DFT results

transition-state theory on r2SCAN+rVV10 predicts that tricarbonyl(1,3-cyclohexadiene)ruthenium adsorbed on a full inhibitor layer of (dimethylamino)trimethylsilane (bound by SiMe3(NMe2) + H* → SiC3H9* + C2H7N; 2.8 per nm²), less one molecule per cell, on amorphous SiO2 with 4.1×10¹⁴ OH/cm² (supercell area of 1.45 nm²) (remark: not checked against measurements; one patch of a glass that a learned potential made; the slab has a lower form; with estimated vibrations) has an Arrhenius desorption activation energy of the intact molecule at 250 °C of 0.57 eV, a log10 of the attempt frequency for molecular desorption in s⁻¹ at 250 °C of 18.1, a log10 of the molecular desorption rate constant in s⁻¹ at 150 °C of 11.2 and a log10 of the molecular desorption rate constant in s⁻¹ at 250 °C of 12.5.
transition-state theory on r2SCAN+rVV10 predicts that bis(ethylcyclopentadienyl)ruthenium adsorbed on a full inhibitor layer of 2,2,6,6-tetramethyl-3,5-heptanedione (enol) (bound by Hthd + NH2* → C11H19O2* + NH3; 1.7 per nm²), less one molecule per cell, on a-Si3N4 with 4.3 NH2/nm² and 4.3 NH/nm² (supercell area of 1.16 nm²) (remark: not checked against measurements; crowded by its periodic images; one patch of a glass that a learned potential made; the reference layer relaxed to a lower form; the slab has a lower form; with estimated vibrations) has an Arrhenius desorption activation energy of the intact molecule at 250 °C of 0.93 eV, a log10 of the attempt frequency for molecular desorption in s⁻¹ at 250 °C of 18.2, a log10 of the molecular desorption rate constant in s⁻¹ at 150 °C of 7.1, a log10 of the molecular desorption rate constant in s⁻¹ at 250 °C of 9.3 and a log10 of the molecular desorption rate constant in s⁻¹ at 350 °C of 10.7.